First-principles data

Calculations on an O vacancy near the nitrided SiO₂/4H-SiC interface (polar faces) (C-face 4H-SiC(000-1) with nitrided SiO₂, site bonded to 2 Si in the amorphous SiO₂, 5.4 Å from interface 2) with TASK (remark: one site in one model; one charge is only metastable; the carrier is trapped on other atoms nearby; its rebonding leaves an atom further out short of a bond; not converged with the cell's size; the same calculation in HSE06 missed its lab check) yield a trap energy E_T − E_V for the +2/+1 transition, with E_V of 4H-SiC of -0.09 eV.